First-principles data

At the r²SCAN+rVV10 shifted to the HSE06 gap level, ordered Mg$_{0.5}$Cd$_{0.5}$Se (P3m1) shows a theoretical energy difference ΔE (absorption onset minus band gap) of 0.05 eV, an E$_{onset}$ (direct absorption, α = 10/μm) of 3.52 eV, an optical absorption coefficient for vertical transitions at a wavelength of 589 nm of 1.5 per μm and a η$_{max}$ of an ideal 0.5 μm thick solar cell (direct transitions only) of 20.8 %.
At the r²SCAN+rVV10 shifted to the HSE06 gap level, K$_2$CdSeS (P2$_1$/m) shows a theoretical energy difference ΔE (absorption onset minus band gap) of 0.08 eV, an E$_{onset}$ (direct absorption, α = 10/μm) of 3.41 eV, an optical absorption coefficient for vertical transitions at a wavelength of 589 nm of 0.00 per μm and a η$_{max}$ of an ideal 0.5 μm thick solar cell (direct transitions only) of 11.0 %.
At the r²SCAN shifted to the HSE06 gap level, Li2AgP2O7 (C2/c) shows a theoretical energy difference ΔE (absorption onset minus band gap) of 0.05 eV, an E$_{onset}$ (direct absorption, α = 10/μm) of 2.46 eV, an optical absorption coefficient for vertical transitions at a wavelength of 589 nm of 0.00 per μm and a η$_{max}$ of an ideal 0.5 μm thick solar cell (direct transitions only) of 5.3 %.
At the r²SCAN+rVV10 shifted to the HSE06 gap level, Rb$_4$Y$_3$NpS$_8$ (R$\bar{3}$m) shows a theoretical energy difference ΔE (absorption onset minus band gap) of 0.05 eV, an E$_{onset}$ (direct absorption, α = 10/μm) of 4.34 eV, an optical absorption coefficient for vertical transitions at a wavelength of 589 nm of 3.0 per μm and a η$_{max}$ of an ideal 0.5 μm thick solar cell (direct transitions only) of 23.5 %.